Simulation summary

| Formula | System | Method | Remark | Result |
|---|---|---|---|---|
| Yb-doped tetragonal (P42/nmc) ZrO2 with Yb on 18.8% of cation sites and compensating vacancies on 4.69% of O sites | unstressed, disorder represented by a single Zr26Yb6O61 quasirandom cell | hybrid DFT (HSE06) | not checked against measurements; the tetragonal cell is distorted, and is tetragonal only on average; nearer to cubic than to tetragonal; 4f levels left out | calculated bandgap energy (counting any defect levels) 5.44 eV |
| perovskite-type SrTiO3 | (110) film, +3% epitaxial strain, Cc phase | DFT-PBEsol | not checked against measurements | calculated bandgap energy 2.33 eV |
| Mg-doped wurtzite ZnO with Mg on 66.7% of cation sites | film orientation (0001), biaxial strain 0%, one Mg32Zn16O48 SQS, switching path: uniform, via layered hexagonal | HSE06 on r2SCAN+rVV10 geometries | - | calculated bandgap energy (at the transition state) 4.37 eV |
| polar Pca2₁ phase of ZrO2 with 3.12 cat.% Mg and compensating vacancies on 1.56% of O sites | (111) film, biaxial strain ε = +2%, one quasi-random cation arrangement in a Zr31MgO63 cell | r2SCAN+rVV10 | not checked against measurements | calculated bandgap energy (counting any defect levels) 4.01 eV |
| aluminum-doped Hf0.5Zr0.5O2, monoclinic P21/c polymorph, 6.25% cation-site substitution, 1.56% of O sites vacant as compensation | in-plane lattice fixed to the polar phase's (111) plane at +2% biaxial strain, most stable orientation of this phase, one Hf15Zr15Al2O63 special quasirandom structure | DFT (LDA) | not checked against measurements | calculated bandgap energy (counting any defect levels) 3.79 eV |
| antipolar orthorhombic ZrO2 (Pbca) with 12.5% of the cations replaced by Ta and 6.25% of the anions by N | unstressed, disorder represented by a single Zr28Ta4O60N4 quasirandom cell | HSE06 on r2SCAN+rVV10 geometries | not checked against measurements | calculated bandgap energy (counting any defect levels) 4.15 eV |
| yttrium-doped monoclinic HfO2, S.G. P21/c, 6.25% cation-site doping, O-site vacancies 1.56% compensating and 3.12% uncompensated | unstressed, disorder represented by a single Hf30Y2O61 quasirandom cell | HSE06 on r2SCAN+rVV10 geometries | not checked against measurements | calculated bandgap energy (counting any defect levels) 1.56 eV |
| rutile TiO2 with 1 Mg for Ti and 1 interstitial Mg in 8 formula units | lowest arrangement found, stress-free, space group P1 | DD-PBE0 on r2SCAN+rVV10 geometries | not checked against measurements | calculated bandgap energy 4.30 eV |
| antipolar orthorhombic (Pbca) ZrO2 doped with 6.25 cat.% Ge | in-plane lattice fixed to the polar phase's (111) plane at 0% biaxial strain, most stable orientation of this phase, one Zr30Ge2O64 special quasirandom structure | DFT (LDA) | not checked against measurements | calculated bandgap energy (counting any defect levels) 3.26 eV |
| polar orthorhombic (Pca21) HfO2 with Ce on 6.25% of the cation sites | (111) film at -3% biaxial strain, one quasi-random Hf30Ce2O64 cell, uniform polarization reversal with the polar and spacer layers swapping roles | HSE06 on r2SCAN+rVV10 geometries | - | calculated bandgap energy (at the transition state) 4.18 eV |
| N-substituted TiO2 (rutile phase, 2 N replacing O, 1 O vacancy, 8 f.u. cell) | Imm2 symmetry, lowest in energy of the configurations tested, relaxed at zero stress | DD-PBE0 on r2SCAN+rVV10 geometries | not checked against measurements | calculated bandgap energy 3.03 eV |
| tetragonal (P42/nmc) ZrO2 with Ce on 6.25% of the cation sites | clamped to the polar phase's (001) plane at -2% biaxial strain, in its own lowest orientation, one quasi-random Zr30Ce2O64 cell | HSE06 on r2SCAN+rVV10 geometries | not checked against measurements | calculated bandgap energy (counting any defect levels) 4.35 eV |
| tetragonal (P42/nmc) HfO2:Nb,N with Nb at a cation-site fraction of 12.5% and N at an anion-site fraction of 6.25% | unstressed, disorder represented by a single Hf28Nb4O60N4 quasirandom cell | HSE06 on r2SCAN+rVV10 geometries | not checked against measurements | calculated bandgap energy (counting any defect levels) 4.41 eV |
| (11-20) 180° domain wall in wurtzite AlN | armchair inversion domain wall, biaxial strain of +2% normal to the polar axis | HSE06 on r2SCAN+rVV10 geometries | not checked against measurements; small changes of the gap are unreliable | calculated bandgap energy (of a single domain, on the supercell's k-mesh) 5.20 eV; calculated bandgap energy (with the walls, on the supercell's k-mesh) 5.08 eV; VBM position relative to the single-domain VBM 0.09 eV; ΔE_CBM (vs. single domain) -0.03 eV |
| (10-10) 180° domain wall in wurtzite GaN | zigzag polarity-inversion boundary (IDB*), -2% strain along both axes perpendicular to the polar axis | r2SCAN+rVV10 | not checked against measurements; small changes of the gap are unreliable | calculated bandgap energy (of a single domain, on the supercell's k-mesh) 2.44 eV; calculated bandgap energy (with the walls, on the supercell's k-mesh) 2.51 eV; VBM position relative to the single-domain VBM -0.02 eV; ΔE_CBM (vs. single domain) 0.05 eV |
| antipolar orthorhombic (Pbca) HfO2 doped with 12.5 cat.% Ce | unstressed, disorder represented by a single Hf28Ce4O64 quasirandom cell | DFT (LDA) | not checked against measurements | calculated bandgap energy (counting any defect levels) 2.19 eV |